Computed values

DD-PBE0 on HSE06 geometries run on m-hafnium oxide, phosphorus replacing oxygen, charge +2, spin 1/2, on the O site with 3 Hf at a mean 2.08 Å, about C1 symmetry (remark: this charge is never the stable one) finished: sum of Hf atomic spin populations = 0.14 electrons, sum of O atomic spin populations = 0.30 electrons, sum of P atomic spin populations = 0.56 electrons